Calculated properties

initially clean TiN(100) with 2.8/nm² of its N exchanged for O, recoil ejection of TiO from the surface, 11.07 eV recoil along the outward surface normal applied to TiO as a unit, bridging ligands included, 3 Ti-N, 1 Ti-O and 4 O-Ti surface bonds, Ti 0.22 Å beneath the topmost atom, 0.71 nm² supercell, T = 0 K, single MD trajectory
functional: r2SCAN molecular dynamics
mag. moment on the TiO (atomic spheres, 103.59 fs): 1.12 Bohr magnetons
mag. moment on the TiO (atomic spheres, 128.36 fs): 1.09 Bohr magnetons